Simulation summary

- Ti5Zr in P-62m, No. 189: BEEF-vdW computed Eg 0.00 eV
- CaAuP in P63/mmc, (11-20) surface, 6.3 Å film: HSE06 IP 4.58 eV
- Zn3Mg5O8 in P3m1, No. 156, neutral O vacancy (site 1 of 8), 48-atom cell: r2SCAN average displacement of first-nearest-neighbor atoms away from the defect site -0.096 Å, maximum host-atom displacement Δr_max 0.172 Å
- Al2Au4Sr3 (010) surface in C2/m, No. 12, 6.9 Å film: r2SCAN E_vac − EF 3.02 eV
- ZnAgRbS2 in Cmme, No. 67: r2SCAN cell parameter a 5.896 Å, lattice constant b 13.45 Å, length of lattice vector c 6.371 Å
- Ru2B3 in P6_3/mmc, No. 194, Ga incorporated on the B sublattice (6-fold site), 1 in 24: PET-OMAD-S (machine-learned potential) substitution energy E_sub 1.87 eV
- WSTe in Pm, No. 6: r2SCAN+D3(BJ) cell parameter a 5.752 Å, lattice constant b 3.357 Å, length of lattice vector c 7.342 Å, volumetric mass density 8.724 g/cm^3, ⟨dNN⟩ 2.505 Å, lattice parameter β (conventional cell) 112.7 deg
- Ag2TeS (110) surface in Cmc2_1, No. 36, 12.2 Å film: PBEsol γ_surf 0.44 J/m2
- Hg4Au3AgS4 in P-1, No. 2: MACE-MPA-0 (machine-learned potential) formation energy per atom -0.11 eV atom⁻¹
- RhMn3Te8 in R-3m: PBEsol+DMFT maximum long-time d-shell magnetic moment in the paramagnetic phase 3.226 μB, maximum instantaneous local moment of a d shell 3.436 μB
- FeAg3F7 in Cmmm, neutral Ag vacancy (8-fold site), 33-atom cell: r2SCAN+rVV10 (remark: not the ground state) density of states within about 0.4 eV of the Fermi energy 0.265 states/eV per atom, degree of spin polarisation around EF 79.73 %, total spin moment per cell 11 μB, largest local magnetic moment (spin contribution) 4.133 μB
- Y4S3O4 in Amm2, No. 38, F incorporated on the O sublattice (site 2 of 3), 1 in 12: LDA (remark: doubtful) total spin moment per cell 0.337 μB, largest local magnetic moment (spin contribution) 0.068 μB
- Ta3Ge2 in P4/mbm, No. 127, neutral C in an interstitial position, 30-atom cell, Ge-rich: MACE-MPA-0 (machine-learned potential) defect formation enthalpy ΔHf 0.36 eV
- InScN2 in Pm, No. 6: HSE06 computed widest DOS gap near the Fermi level EF 2.599 eV, computed energy gap between occupied and unoccupied states 2.599 eV
- rock-salt InAs in Fm-3m, No. 225, Ru incorporated on the In sublattice, 1 in 16: r2SCAN cell parameter a 5.664 Å, avg. dopant–NN distance (6 neighbors) 2.502 Å, atomic volume change ΔΩ/Ω0 -1.082 %
- ZrLaN2 in R-3m, No. 166, neutral N vacancy, 28-atom cell, from the pure elements: MACE-MPA-0 (machine-learned potential) defect formation enthalpy ΔHf 3.35 eV
- NiMo9Si6 in C2, No. 5, neutral antisite Ni on the Mo sublattice (6-fold site), 32-atom cell: optPBE-vdW density of states within about 0.4 eV of the Fermi energy 0.591 states/eV per atom
- La8P3NTe4 in R-3m, No. 166, neutral La interstitial, 32-atom cell: optB88-vdW density of states within about 0.4 eV of the Fermi energy 0.434 states/eV per atom
- CuNiF6 in R-3, No. 148: PBEsol atomic volume 11.1 Å3/atom
- HgCs2F4 in I4/mmm, No. 139: N12-SX computed lowest direct bandgap 4.995 eV
- Ru4PrP12 in Im-3, No. 204: mBEEF density of states within about 0.4 eV of the Fermi energy 0.504 states/eV per atom, degree of spin polarisation around EF 47.45 %, largest local magnetic moment (spin contribution) 2.134 μB
- Sr2Cs2PAs in P4mm, No. 99, Si incorporated on the As sublattice, 12.5% Si: HSE06 cell parameter a 5.451 Å, length of lattice vector c 8.191 Å, avg. dopant–NN distance (4 neighbors) 3.202 Å, atomic volume change ΔΩ/Ω0 0.477 %
- ZnAu7 in Fm-3m, No. 225, Li incorporated on the Zn sublattice, 1 in 4: PBEsol substitution energy E_sub -0.81 eV
- LaIrAs2 in R-3m: PET-OMat-S (machine-learned potential) atomic volume 20.8 Å3/atom